GFN1-xTB (tight binding) gives Ti₄InN₃ (P6₃/mmc, hexagonal) a volume per atom of 9.7 A^3/atom. r²SCAN predicts that HfZrMoTiO8 (P222) (+0.8% uniaxial strain along [010]) has a maximum site-projected spin moment of 1.193 μB, an elastic strain energy of 0.595 meV per atom and a tension-positive uniaxial stress of 2.196 GPa. r²SCAN gives Sc₃CoGa₃Ge₂ (P6̄2m, hexagonal) (uniaxial [11̄00] strain of +0.75%) a D(E) averaged from about 0.2 eV below to about 0.2 eV above EF of 0.288 states/eV per atom, an elastic strain energy of 0.463 meV per atom and a tension-positive uniaxial stress of 1.182 GPa. HSE06 gives Cr2VNb2N5 (P-1) (P-1 order) a net magnetic moment μ of 0.70 μB/atom.